Calculated properties

HCOOH adsorbed on bare wurtzite ZnO(10-10), coverage 0.75 per nm², reacted: split into CHO2 (on Zn) and H (on O), 1 O-H bond opened; RPBE-D3//r2SCAN+rVV10 (remark: other products may be lower); E_ads for reactive adsorption from the gas phase (negative if exothermic) -2.10 eV
GaMe3 adsorbed on α-cristobalite SiO2(101) with 4.9 OCH3 per nm², coverage 0.61 per nm², reacted: split into GaC2H6 (on O) and C2H6 (with CH3 from the surface, unbound), 1 Ga-C bond opened; ωB97M-V//r2SCAN+rVV10 (remark: not checked against measurements; other products may be lower); E_ads for reactive adsorption from the gas phase (negative if exothermic) -2.35 eV
WCl6 adsorbed on bare monoclinic HfO2(-111), coverage 0.76 per nm², reacted: split into WCl5 (on Hf and O) and Cl (on Hf), 1 W-Cl bond opened; HSE06-D3//r2SCAN+rVV10 (remark: not checked against measurements; other products may be lower); E_ads for reactive adsorption from the gas phase (negative if exothermic) -3.89 eV
ZnEt2 adsorbed on fluorinated α-Al2O3(0001), with 5.1 terminal F and 5.1 bridging F per nm², coverage 0.73 per nm², reacted: split into ZnC2H5 (on F) and C2H5 (on Al), 1 Zn-C bond opened; HSE06-D3//r2SCAN+rVV10 (remark: not checked against measurements; other products may be lower); E_ads for reactive adsorption from the gas phase (negative if exothermic) -1.46 eV
ZrCl4 on GaAs(110) with full OH coverage of the top Ga atoms and full H coverage of the top As atoms (one per atom), coverage 0.74 per nm², reacted: split into ZrCl3 (on O) and Cl (on Ga), 1 Zr-Cl bond opened; ωB97M-V//r2SCAN+rVV10 (remark: not checked against measurements; the surface is metastable, as it has a lower form; other products may be lower); E_ads for reactive adsorption from the gas phase (negative if exothermic) -2.21 eV
AlEt3 adsorbed on fluorinated bixbyite In2O3(111), with 3.4 bridging F per nm², coverage 0.56 per nm², reacted: its Al on 1 F and 1 O, rearranged, and in the adsorbate 1 Al-C bond opened and 1 C-C bond formed, and in the surface 1 In-F bond opened; r2SCAN+rVV10 (remark: not checked against measurements; electrons probably enter the slab's conduction band, so it's sensitive to the cell and method; counts from the monomer, though the vapour can be largely dimers; other products may be lower); E_ads for reactive adsorption from the gas phase (negative if exothermic) -3.55 eV
SiMe3Cl adsorbed on bare monoclinic ZrO2(001), coverage 0.93 per nm², reacted: split into SiC3H9 (on O) and Cl (on Zr), 1 Si-Cl bond opened; r2SCAN+rVV10 (remark: not checked against measurements; the surface is metastable, as it has a lower form; other products may be lower); E_ads for reactive adsorption from the gas phase (negative if exothermic) -2.99 eV
adsorbed BF3 on clean AlN(10-10), coverage 1.08 per nm², reacted: split into BF2 (on Al and N) and F (on Al), 1 B-F bond opened; r2SCAN+rVV10 (remark: not checked against measurements; other products may be lower); E_ads for reactive adsorption from the gas phase (negative if exothermic) -3.59 eV
InMe3 adsorbed on bare Si(111), with adatoms and rest atoms (2×2), coverage 0.65 per nm², reacted: split into InCH3 (on Si) and 2 × CH3 (on Si), 2 In-C bonds opened; rev-vdW-DF2//r2SCAN+rVV10 (remark: the same calculation in r2SCAN+rVV10 missed its lab check; other products may be lower); E_ads for reactive adsorption from the gas phase (negative if exothermic) -4.09 eV
adsorbed HCOOH on clean GaN(10-10), coverage 1.01 per nm², reacted: split into CHO2 (on Ga) and H (on N), 1 O-H bond opened; HSE06-D3//r2SCAN+rVV10 (remark: not checked against measurements; other products may be lower); E_ads for reactive adsorption from the gas phase (negative if exothermic) -3.24 eV
SiHMe3 adsorbed on hydroxylated bixbyite Y2O3(111), with 3.1 bridging OH per nm², coverage 0.52 per nm², reacted: split into SiC3H9 (on O) and H (on Y), 1 Si-H bond opened; RPBE-D3//r2SCAN+rVV10 (remark: not checked against measurements; other products may be lower); E_ads for reactive adsorption from the gas phase (negative if exothermic) -0.97 eV
H2(ads) on bare β-phase Si3N4(0001), coverage 0.67 per nm², reacted: split into H (on N) and H (on Si), 1 H-H bond opened; RPBE-D3//r2SCAN+rVV10 (remark: not checked against measurements; the surface is metastable, as it has a lower form); E_ads for reactive adsorption from the gas phase (negative if exothermic) -2.01 eV
MeOH adsorbed on bare 4H-SiC(11-20), coverage 0.93 per nm², reacted: split into CH3O (on Si) and H (on C), 1 O-H bond opened; HSE06-D3//r2SCAN+rVV10 (remark: the same calculation in r2SCAN+rVV10 missed its lab check; other products may be lower); E_ads for reactive adsorption from the gas phase (negative if exothermic) -3.39 eV
SiMe3Cl adsorbed on hydroxylated tetragonal SrTiO3(001), SrO-ended, with 3.3 OH that bridge two Sr and 3.3 lattice OH per nm², coverage 0.83 per nm², reacted: split into SiC3H9 (on O) and Cl (on Sr), 1 Si-Cl bond opened; r2SCAN+rVV10 (remark: not checked against measurements; the real surface's reconstruction is left out; the surface is metastable, as it has a lower form; other products may be lower); E_ads for reactive adsorption from the gas phase (negative if exothermic) -2.41 eV
NH2 adsorbed on Ge(110), with one H on each top Ge atom, coverage 0.74 per nm², reacted: NH3 (with H from the surface, unbound); rev-vdW-DF2//r2SCAN+rVV10 (remark: not checked against measurements; other products may be lower); E_ads for reactive adsorption from the gas phase (negative if exothermic) -2.07 eV
GaEt3 adsorbed on fluorinated rutile SnO2(110), with 4.7 terminal F and 4.7 bridging F per nm², coverage 0.78 per nm², reacted: split into GaC4H10 (on F) and C2H5 (on F), 1 Ga-C bond opened; rev-vdW-DF2//r2SCAN+rVV10 (remark: not checked against measurements; electrons probably enter the slab's conduction band, so it's sensitive to the cell and method; depends on the slab's thickness; other products may be lower); E_ads for reactive adsorption from the gas phase (negative if exothermic) -3.22 eV
adsorbed SiH2Cl2 on clean ZrN(100), coverage 0.73 per nm², reacted: split into SiH2Cl (on Zr) and Cl (on Zr), 1 Si-Cl bond opened; r2SCAN+rVV10 (remark: this method missed its lab check; other products may be lower); E_ads for reactive adsorption from the gas phase (negative if exothermic) -3.24 eV
GaEt3 adsorbed on bare rutile TiO2(110), coverage 0.87 per nm², reacted: split into GaC4H10 (on O) and C2H5 (on O), 1 Ga-C bond opened; HSE06-D3//r2SCAN+rVV10 (remark: not checked against measurements; electrons probably enter the slab's conduction band, so it's sensitive to the cell and method; depends on the slab's thickness; other products may be lower); E_ads for reactive adsorption from the gas phase (negative if exothermic) -1.63 eV
SiH2Cl2(ads) on clean Re(0001), coverage 0.95 per nm², reacted: split into SiH2Cl (on Re) and Cl (on Re), 1 Si-Cl bond opened; rev-vdW-DF2 (remark: the same calculation in r2SCAN+rVV10 missed its lab check; other products may be lower); E_ads for reactive adsorption from the gas phase (negative if exothermic) -2.80 eV
ClF3(ads) on clean Pt(111), coverage 0.94 per nm², reacted: split into FCl (on Pt) and 2 × F (on Pt), 2 Cl-F bonds opened; r2SCAN+rVV10 (remark: this method missed its lab check; other products may be lower); E_ads for reactive adsorption from the gas phase (negative if exothermic) -3.50 eV
InMe3 adsorbed on bare rutile GeO2(110), coverage 0.93 per nm², reacted: split into InC2H6 (on O) and CH3 (on Ge), 1 In-C bond opened; HSE06-D3//r2SCAN+rVV10 (remark: not checked against measurements; depends on the slab's thickness); E_ads for reactive adsorption from the gas phase (negative if exothermic) -3.09 eV
SiH2I2-adsorbed slab of hydroxylated β-Ga2O3(010) with 5.8 terminal OH and 5.8 bridging OH per nm², coverage 0.73 per nm², reacted: split into SiH2I (on O) and I (on Ga), 1 I-Si bond opened; r2SCAN+rVV10 (remark: not checked against measurements; other products may be lower); E_ads for reactive adsorption from the gas phase (negative if exothermic) -2.05 eV
adsorbed SiH3(NiPr2) on clean Cu2O(111), coverage 0.81 per nm², reacted: split into SiC6H16N (on Cu and O) and H (on Cu), 1 Si-H bond opened; r2SCAN+rVV10 (remark: not checked against measurements; other products may be lower); E_ads for reactive adsorption from the gas phase (negative if exothermic) -2.63 eV
Si2Cl6 adsorbed on bare hexagonal La2O3(0001), coverage 0.83 per nm², reacted: split into Si2Cl4 (on La and O) and 2 × Cl (on La), 2 Si-Cl bonds opened; rev-vdW-DF2//r2SCAN+rVV10 (remark: not checked against measurements; other products may be lower); E_ads for reactive adsorption from the gas phase (negative if exothermic) -4.01 eV